Computed values

Q: What does PBEsol + harmonic transition-state theory on rescaled r²SCAN geometries and vibrations give for N migration by the interstitial mechanism in Al (Fm-3m) (under 1 bar of N2, as if the solution stayed dilute and no compound formed) (remark: the same calculation in r2SCAN missed its lab check on diffusivities; beyond the dilute limit, so only a formal value)?
A: The base-10 logarithm of the permeability in atoms per meter per second at 100 °C is 17.9, the base-10 logarithm of the permeability in atoms per meter per second at 400 °C is 18.2 and the base-10 logarithm of the permeability in atoms per meter per second at 800 °C is 18.5.

Task: estimate the PBEsol ΔSCF on r²SCAN+rVV10 geometries result for a Si atom (in C2H7OSi; bonded to O and 2 C, and to O of the surface) of the adsorbed product of the step O-SiMe2(NMe2)* + H2O → O-SiMe2(OH)* + HNMe2 (earlier: SiMe2(NMe2)2 binds at O-H and loses NMe2 as HNMe2) on α-cristobalite SiO2(101) surface with 4.9 single silanol groups per nm² (0.61 nm⁻² coverage) (remark: not checked against measurements; the product may have lower forms).
Answer: ΔBE(Si 2p3/2) relative to Si bound to 2 N and 2 C in BDMADMS vapor 1.23 eV

Task: estimate the r²SCAN-D4//ωB97X-D3(BJ) result for gaseous dmbd (name: 2,3-dimethyl-1,3-butadiene) (remark: this method's mean absolute error is over its lab check's limit).
Answer: VIE 8.44 eV

Task: estimate the rev-vdW-DF2 result for BCl3 adsorbed on Mo(110).
Answer: ΔZPE of adsorption -0.01 eV, net adsorbate charge (Bader partitioning of the electron density) -0.87 e, Δφ on adsorption at 1.12 nm² per adsorbate -0.23 eV and top harmonic vibrational frequency of the adsorbed species 575 cm^-1

Task: estimate the vdW-DF2 result for acetylacetone (enol) adsorbed on bare β-Mo2N(001) (adsorbed without dissociation, 0.69/nm²) (remark: the same calculation in r2SCAN+rVV10 missed its lab check; the surface is metastable, as it has a lower form).
Answer: adsorption energy (negative if bound) -1.81 eV

Q: What does r²SCAN give for an O atom (bonded to 1 In, 2 Ga and 1 Zn; 2.55 Å from the defect) at an O vacancy holding one H (charge -1; as H on metal; the missing O was bonded to 2 Ga and 1 Zn; nearest metals Ga at 1.6 Å, Zn at 1.6 Å, Ga at 1.9 Å, Zn at 3.6 Å and Ga at 3.8 Å) in amorphous InGaZnO4 (remark: not checked against measurements; a learned potential made the glass; metals trap two of the electrons, and in HSE06 such forms are almost never as stable as charge +1; includes a lasting rearrangement of the glass; without the cell's charged background, about 0.2 eV higher per unit of positive charge; with the core hole its sign may differ)?
A: The initial-state contribution to the O 1s binding energy shift from the average over O atoms in the defect-free film is 0.10 eV and the O 1s BE shift (initial state only, same atom, defective minus pristine) is -0.23 eV.

Task: estimate the ωB97M-V//ωB97X-D3(BJ) result for gaseous AlF2(py) (name: difluoro(pyridine)aluminium) (remark: not checked against measurements).
Answer: adiabatic ionisation potential (AIP) 5.42 eV

Task: estimate the HSE06 on r²SCAN geometries result for a Zn atom (bonded to 4 O; 3.90 Å from the defect) at an O vacancy (charge +2; the missing O was bonded to 3 In; nearest metals In at 1.9 Å, In at 2.1 Å, In at 2.6 Å, Zn at 2.9 Å and Zn at 3.3 Å) in amorphous In-Zn-O with In:Zn = 1:1 (remark: such values missed their lab check; a learned potential made the glass).
Answer: ⁶⁷Zn quadrupolar coupling constant C_Q 10.1 MHz

Q: What does ωB97M-V//ωB97X-D3(BJ) give for dissociative electron ionisation of an isolated GaCl2 molecule giving neutral GaCl, Cl⁺ and 2 outgoing electrons (remark: not checked against measurements)?
A: The thermochemical onset at 0 K is 14.95 eV.

Q: What does PBE0-D3(BJ)//ωB97X-D3(BJ) give for the gas-phase dissociative ionization e⁻ + Ru(dmae)2 → Ru(dmae)⁺ + dmae + 2 e⁻ (dmae: 2-dimethylaminoethoxo) (remark: not checked against measurements; a ground state's spin is unsure)?
A: The thermochemical onset at 0 K is 10.55 eV.

Q: What does a collision-limit estimate on r²SCAN-D4//PBE0-D3(BJ) give for the gas-phase reaction AlCl3(SMe2) → AlCl3 + Me2S (remark: not checked against measurements)?
A: The upper limit of log10 k∞ (k∞ in s⁻¹) at 200 °C is 4.1, the upper limit of log10 k∞ (k∞ in s⁻¹) at 300 °C is 6.6 and the upper limit of log10 k∞ (k∞ in s⁻¹) at 400 °C is 8.2.

Task: estimate the HSE06-D3(BJ)//r²SCAN+rVV10 result for an inhibitor layer of 1,2-ethanedithiol (bound by ethanedithiol + NH2* → C2H5S2* + NH3) on non-crystalline Si3N4 with 4.3 surface NH2 and 4.3 surface NH per square nanometer (1.16 nm² supercell) (remark: r2SCAN+rVV10 missed its lab check on layers' densities and losses; one patch of a glass that a learned potential made; the slab has a lower form; this layer may not form).
Answer: coverage at saturation, defined by site exhaustion or by further molecules gaining over 0.6 eV less than the first 3.4 molecules per nm²

Q: What does r²SCAN+rVV10//rev-vdW-DF2 give for the reaction Al(N(CH3)2)3Br* → Al(N(CH3)2)2Br* + N(CH3)2* on Al-terminated γ-TiAl(110) (remark: this method puts whole depositions too far uphill; the slab's lower magnetic state isn't used)?
A: The ΔE of reaction with adsorbates at infinite separation is -0.60 eV.

Task: estimate the r²SCAN result for an O atom (bonded to 3 Ga; to 2 Ga without the defect; 2.27 Å from the defect) at interstitial H (charge -1; as H on metal; nearest metals Ga at 1.5 Å, Ga at 1.9 Å, Ga at 2.9 Å, Ga at 3.2 Å and Ga at 3.3 Å) in amorphous Ga2O3 (remark: not checked against measurements; a learned potential made the glass; usually not the lowest form at this charge; without the cell's charged background, about 0.2 eV higher per unit of positive charge; with the core hole its sign may differ).
Answer: initial-state contribution to the O 1s binding energy shift from the average over O atoms in the defect-free film -0.33 eV and O 1s BE shift (initial state only, same atom, defective minus pristine) 0.19 eV

Q: What does CCSD(T)//ωB97X-D3(BJ) give for the gas-phase dissociative electron attachment e⁻ + Y(NH2)3 → Y(NH2)2 + NH2⁻ (remark: not checked against measurements)?
A: The thermochemical onset at 0 K is 3.46 eV.

Task: estimate the ωB97M-V//ωB97X-D3(BJ) result for gaseous TiF(OH)2⁻ (singlet, anion of: fluorodihydroxotitanium).
Answer: electronic energy difference (triplet minus singlet) 0.20 eV

Q: What does rev-vdW-DF2 give for the reaction CH3CH2OH* → CH3CH2O* + H* on Ni(111) (remark: this method missed its lab check)?
A: The intrinsic activation energy of the surface step, from the adsorbed reactant is 0.85 eV and the apparent activation barrier, referenced to the gas-phase reactant is 0.20 eV.

Task: estimate the transition-state theory on RPBE with PBEsol's prefactor result for Ti adatom on Ti(1 ML)/Ta(110), pseudomorphic (remark: not checked against measurements; functionals disagree on its spin; the added element's arrangement is assumed; only a scale, as the barrier is under 3 kT).
Answer: per-path rate constant for hopping in the lowest-barrier direction at 25 °C 4e+11 s⁻¹, per-path rate constant for hopping in the lowest-barrier direction at 100 °C 5.8e+11 s⁻¹, per-path rate constant for hopping in the lowest-barrier direction at 250 °C 8.9e+11 s⁻¹ and per-path rate constant for hopping in the lowest-barrier direction at 400 °C 1.1e+12 s⁻¹

Task: estimate the r²SCAN on r²SCAN+rVV10 geometries result for a C atom (in C8H10O2Ru; bonded to O and Ru, and to Pt of the surface; one of 2 alike) of the adsorbed product of the step Ru(dmbd)(CO)3 → Ru(dmbd)(CO)2* + CO* (dmbd = 2,3-dimethylbutadiene) on adsorbate-free Pt(111) (0.94 nm⁻² coverage) (remark: the program warned about the relaxation's electronic state; the product may have lower forms).
Answer: Bader effective charge of carbon in the ground state 0.94 e, final-state Bader charge of C, including the core-hole charge 0.25 e, ΔN_Bader of the adsorbate (core-hole state minus ground state, overestimates charge transfer) 1.01 and spread of initial-state C 1s binding-energy shifts over like sites (maximum minus minimum) 0.07 eV

Q: What does rev-vdW-DF2 give for Zr(CH3NCH2)(N(CH3)2) adsorbed on Si-terminated ZrSi2(021) (axes c < a < b)?
A: The minimum adsorbate–surface Zr–Si distance is 2.70 Å, the shortest Zr(adsorbate)–Zr(surface) bond length is 3.13 Å, the minimum adsorbate–surface C–Zr distance is 2.51 Å, the minimum adsorbate–surface H–Zr distance is 2.34 Å, the minimum adsorbate–surface N–Si distance is 1.85 Å and the length of the longest Zr-C bond within the adsorbed species is 2.73 Å.

Task: estimate the r²SCAN-D4//ωB97X-D3(BJ) result for the gas-phase dissociative electron attachment e⁻ + Ni(C2Me2)(CO)2 → Ni(CO)2⁻ + MeC≡CMe (C2Me2: 2-butyne) (remark: not checked against measurements; the double hybrid and the other functionals disagree).
Answer: thermochemical onset at 0 K 1.06 eV

Q: What does ωB97X-D3(BJ) give for gaseous NiCl2(NCMe) (name: (acetonitrile)dichloronickel)?
A: The Hirshfeld atomic charge of Ni is 0.36 e, the partial charge per Cl atom (Hirshfeld) is -0.31 e, the Hirshfeld charge on the acetonitrile ligand is 0.26 e, the Hirshfeld atomic spin population of nickel is 1.69, the Hirshfeld spin population per Cl atom is 0.13 and the Hirshfeld spin population on the acetonitrile ligand is 0.05.

Q: What does r²SCAN ΔSCF on r²SCAN+rVV10 geometries give for a Cl atom (bonded to 3 Rh of the surface) of reacted ClF3 (split into Cl (on Rh) and 3 × F (on Rh)) on adsorbate-free Rh(111) (1.01 nm⁻² coverage) (remark: its lab check passed, but had no case like this; other products may be lower)?
A: The Cl 2p3/2 XPS peak position on a Fermi-referenced binding-energy scale calibrated with one measured line is 198.58 eV.

Task: estimate the r²SCAN-D4//ωB97X-D3(BJ) result for gaseous VO2 (name: vanadium dioxide) (remark: not checked against measurements; the double hybrid and the other functionals disagree).
Answer: VIE 8.90 eV